Simulation summary

Formula, Functional, ΔE_seg [eV per solute], Embrittling potency of the solute [eV per solute], Segregation energy of the least favorably bound solute [eV]
C-segregated Σ3(112) GB in Nb, VASP (PBEsol), -0.312, -0.439, -0.312